First-principles data

formula  space group  functional  result
SrPaO2N  I4/mcm, tetragonal  r2SCAN shifted to the HSE06 gap  zero-frequency electronic refractive index 2.15; electronic dielectric constant 4.63; refractive index at 589 nm 2.21; optical birefringence (λ → ∞) 0.307; optical birefringence at 589 nm 0.340; Abbe number 29
Cs2HAsO4·2H2O  P21/c  r2SCAN + SOC  VB spin splitting 0.00 meV; α (VB spin splitting) 0.00 eV Å; conduction-band spin splitting 0.00 meV; conduction-band spin-splitting coefficient α 0.00 eV Å